DFT results

[r²SCAN+rVV10] α-Al2O3(0001) slab with a fluorinated surface holding 15.3 F per nm², reaction Al* + F* + Hhfac(g) → Al(hfac)* + HF(g) at a top Al atom (originally bonded to 3 O and 3 F), 1.37 nm² supercell (remark: not checked against measurements; a state may be metastable): reaction energy ΔE for taking up the ligand = 1.67 eV
[LAK on r²SCAN geometries] amorphous InZnO_x (In/Zn = 1/3), O atom (bonded to 1 In and 3 Zn; 2.78 Å from the defect) at an O vacancy (charge +2; the missing O was bonded to 1 In and 3 Zn; nearest metals Zn at 2.1 Å, In at 2.2 Å, Zn at 2.3 Å, Zn at 2.4 Å and In at 3.4 Å) (remark: such values missed their lab check; a learned potential made the glass; includes a lasting rearrangement of the glass): ¹⁷O C_Q = -2.00 MHz
[HSE06 on r²SCAN geometries] amorphous InGaZnO4 (cooled at 270 K/ps), O atom (bonded to 3 In and 1 Ga; 2.61 Å from the defect) at interstitial H (charge -1; as a hydroxyl; nearest metals Ga at 2.2 Å, In at 2.6 Å, In at 2.6 Å, Zn at 2.9 Å and In at 3.4 Å) (remark: such values missed their lab check; a learned potential made the glass; it may ionize in a larger cell; metals trap two of the electrons, and in HSE06 such forms are almost never as stable as charge +1): ¹⁷O C_Q = -1.81 MHz
[PBEsol + Boltzmann transport with electron-phonon scattering] RhZn in Pm-3m (remark: the same calculation in r2SCAN missed its lab check on Hall coefficients for a constant mean free path): ordinary R_H at 295 K (low-field limit, negative if electron-like) = 1.64 ×10⁻¹⁰ m³/C, lattice-scattering-limited Hall mobility at 295 K = 33 cm2/V·s
[RPBE//rev-vdW-DF2] the reaction Co(EtCp)2* + H* → Co(EtCp)* + EtCpH* on Al/Co-terminated CoAl(110), EtCpH: 1-ethylcyclopentadiene (remark: this method puts whole depositions too far uphill): reaction energy at infinite separation of the adsorbed species = -0.87 eV
[PBEsol on HSE06 geometries] alpha-quartz silicon(IV) oxide, defect pair of Ga substituting for Si and H at an interstitial site, charge -1, spin 1/2, about C1 symmetry, nucleus: H with 1 O at 0.98 Å, part of the defect, 2.51 Å from the atom with the most spin (remark: this charge is never the stable one): ¹H isotropic hyperfine coupling constant = 0.25 MHz, ¹H anisotropic hyperfine constant b (A∥ = a + 2b) = 1.70 MHz, Voronoi spin population of the atom = 0.004 electrons
[rev-vdW-DF2 on r²SCAN+rVV10 geometries] hydrogenated amorphous silicon carbide (SiC:H) with 42% H (modelled as Si40C44H60), reaction Si-CH3 + NH3 → Si-NH2 + CH4 of one molecule with one Si-CH3 bond, at one 1.87 Å bond picked for a low transition state, with the attacked Si bonded to 1 H and 3 C, and the leaving C to 3 H and 1 Si at angles of 107°, 112° and 114° to the bond (remark: the same calculation in r2SCAN+rVV10 missed its lab check on reaction energies; the glass is a bond-switching model): final-state energy relative to the free reactant molecule and pristine glass (by-product in the gas phase, negative if exoergic) = -0.57 eV
[r²SCAN-D4/SMD//B3LYP-D4] the aqueous cleavage of the Si-O bond of Si(OSiH3)(OH)2-OSiH3 (a cluster model of SiO2) by HF, 4 further explicit waters, etchant at 1 mol/L, associative path (remark: this method missed its lab check; the change with temperature is unreliable): log10 of the pseudo-first-order Eyring rate constant per bond in s⁻¹ at 80 °C and 1 mol/L etchant = 3.6
[PBEsol ΔSCF on r²SCAN+rVV10 geometries] bare Rh(111), C atom (in C10H10Co2O4; bonded to C and 2 Co, and to 3 Rh of the surface) of reacted dicobalt hexacarbonyl tert-butylacetylene (split into C10H10Co2O4 (on Rh) and 2 × CO (on Rh)), coverage 1.01 per nm² (remark: not checked against measurements; other products may be lower): core-level C 1s binding-energy shift (relative to C bonded to H, C and 2 Co in gaseous CCTBA, after adding the adsorbate-free surface's work function) = -0.80 eV
[ωB97M(2)//PBE0-D3(BJ)] gas-phase reaction MoCl4(thf)2 + NH3 → MoCl3(NH2)(thf)2 + HCl, thf: tetrahydrofuran (remark: not checked against measurements): ΔrH(298 K) = 26.3 kJ/mol
[r²SCAN+rVV10] wurtzite-type AlN with lutetium substituted on 16.7% of the cation sites, σ = 0, Al40Lu8N48 SQS (one configuration), homogeneous P reversal, wurtzite → h-BN-like → inverted wurtzite: average displacement of the anions with respect to the cations = 1.144 Å, path-averaged effective charge of an anion = -2.99 e
[RPBE//r²SCAN+rVV10] Cl-covered cubic TaN(100) at a coverage of 5.2 Cl atoms/nm², starting from the clean surface, reaction HCl(g) → Cl(surface) + 1/2 H2(g), 0.77 nm² supercell (remark: not checked against measurements; r2SCAN+rVV10's magnetism here may be an artefact; the starting surface has a lower form): avg. reaction energy, zero to current coverage = -1.41 eV
[r2SCAN meta-GGA] amorphous In-Ga-Zn oxide (In:Ga:Zn = 5:1:3), In atom (neighbours O at 2.06, 2.15, 2.18, 2.20 and 2.23 Å; nearest metal Zn at 2.95 Å; 3.83 Å from the defect) at interstitial H (charge +1; as a hydroxyl; nearest metals Zn at 2.3 Å, In at 2.6 Å, In at 2.7 Å, In at 2.8 Å and In at 2.9 Å) (remark: such values missed their lab check, which had only other elements; a learned potential made the glass): ¹¹⁵In C_Q = 313 MHz, quadrupole asymmetry parameter η = 0.67
[r2SCAN meta-GGA] F-43m 3C-SiC with 0.926% N occupancy of the Si site (4.5×10²⁰ cm⁻³), periodic doping, neutral charge state, lattice vectors held at pristine r2SCAN values, 3m symmetry at the dopant, SOC off (remark: not checked against measurements): doping-induced energy shift of the lowest VBM sublevel, minority spin = -0.129 eV, spectral weight of the lowest VBM-derived level (minority spin) = 20 %, doping-induced valence-band-edge shift ΔE_v for the second-lowest split component (minority spin) = -0.002 eV, VBM spectral weight in the second lowest of its split levels (minority spin) = 66 %, shift on doping of the third-lowest level into which the valence band edge splits (minority spin) = 0.455 eV, spectral weight of the third-lowest level into which the valence band edge splits (minority spin) = 12 %
[DFT-LDA] perovskite (SrTiO3)_8 containing 1 Sr-site La and 1 Ti-site Sc, one quasi-random cell, stress-free, space group R3, pseudocubic axes a ≤ b ≤ c (remark: not checked against measurements; the cell is polar, so this may be a frozen ferroelectric's response; its symmetry isn't settled; omits the quantum motion that keeps real SrTiO3 non-polar; includes local shifts around the defects): ionic polarisation using formal charges = 11.4 μC cm⁻²
[r²SCAN+rVV10] wurtzite ZnO, 180° DW, (21-30) wall plane, V_O at the wall, IDB* with kinks 2.5 u.c. apart, migration step = shift of the existing kinks, q = 0, A_wall = 89 Å² per defect (remark: not checked against measurements): barrier to the wall stepping through the defect in the more favourable direction = 0.318 eV, barrier to the wall stepping through the defect in the less favorable direction = 0.318 eV, overall DW propagation barrier across the defect site (easier direction) = 0.594 eV, E_a for domain-wall motion past the defect (overall, hard direction) = 0.594 eV, barrier to domain-wall motion in the defect-free reference, same wall area = 0.491 eV
[r²SCAN + Boltzmann transport with a constant relaxation time] Ru2MgSc3 in P4/mmm, #123, structure optimized with r2SCAN (remark: this method missed its lab check on Hall coefficients for a constant mean free path): ordinary Hall coefficient for B ∥ a and ω_cτ ≪ 1 at 295 K (R_H < 0 for electrons) = 2.43 ×10⁻¹⁰ m³/C, ordinary Hall resistivity per unit field ρ_H/B at 295 K for weak B along c (negative for electron-like conduction) = 0.127 ×10⁻¹⁰ m³/C, orientation-averaged normal Hall coefficient at 295 K (low field, negative for n-type conduction) = 1.66 ×10⁻¹⁰ m³/C
[ωB97M-V//ωB97X-D3(BJ)] gaseous AlCl3(thf), name: trichloro(tetrahydrofuran)aluminium (remark: not checked against measurements; the ion is at best metastable; a dipole-bound anion wouldn't show in this basis): adiabatic electron affinity (anion is a weakly bound complex of fragments) = -0.04 eV
[optB88-vdW//rev-vdW-DF2] H-transfer step from adsorbed CCHCHCO to the W(110) surface, CCHCHCO* → CCCHCO* + H* (remark: not checked against measurements): reaction energy at infinite separation of the adsorbed species = 0.11 eV
[ωB97X-D3(BJ)] gas-phase ligand-exchange TS for MoO2F2 + Zn(C2H5)2 → MoO2(C2H5)F + Zn(C2H5)F, singlet pathway: r(Mo–F) for the bond being broken = 1.85 Å, Mayer bond order for the Mo-F bond being cleaved = 0.82, r(Zn–C) for the bond being broken = 1.99 Å, Mayer bond order for the Zn-C bond being cleaved = 0.87, forming Mo–C bond length = 3.05 Å, Mayer bond order of the forming Mo-C bond = 0.17
[HSE06 on r²SCAN geometries] amorphous mixed oxide of indium, gallium and zinc in the atomic proportions 1:2:1, O atom (bonded to 3 Ga; 2.32 Å from the defect) at interstitial H (charge -1; as a hydroxyl; nearest metals In at 2.6 Å, Ga at 2.6 Å, In at 2.6 Å, Ga at 2.9 Å and Ga at 3.3 Å) (remark: such values missed their lab check; a learned potential made the glass; metals trap two of the electrons, and in HSE06 such forms are almost never as stable as charge +1; includes a lasting rearrangement of the glass): ¹⁷O C_Q = 6.15 MHz
[optB88-vdW//r²SCAN+rVV10] clean molybdenum (110) surface, reaction [C5HF6O2]* + MoO2Cl2 → Cl* + [C5HF6O2]MoO2Cl* at a full inhibitor layer of hexafluoroacetylacetone (enol) (bound by Hhfac → C5HO2F6* + ½ H2; 2.6 per nm²), surface cell area 1.54 nm² (remark: not checked against measurements): reaction energy before product desorption, relative to the separated reactants = 0.70 eV
[r²SCAN+SOC] CuBaSb in P63/mmc, #194, structure optimized with r2SCAN (remark: without dispersion, so weakly bound layers or chains may lie too far apart; its Fermi surface is small, so slight doping could change this greatly; it has a gap, or nearly one, in some functional, so may be no metal): ballistic-limit conductance per cross-sectional area, current crossing the (0001) plane = 0.0148 ×10¹⁵ S/m², ballistic-limit conductance per cross-sectional area, current crossing the (10-10) plane = 0.0248 ×10¹⁵ S/m², ballistic-limit conductance per cross-sectional area, current crossing the (11-20) plane = 0.0249 ×10¹⁵ S/m², ballistic-limit conductance per cross-sectional area, current crossing the (10-11) plane = 0.0237 ×10¹⁵ S/m²
[RPBE ΔSCF on r²SCAN+rVV10 geometries] bare Cu(111), C atom (bonded to 2 H and 2 C) of intact adsorbed CpH, coverage 1.14 per nm² (remark: not checked against measurements): core-level C 1s binding-energy shift (relative to C bonded to 2 H and 2 C in gaseous CpH, after adding the adsorbate-free surface's work function) = -1.33 eV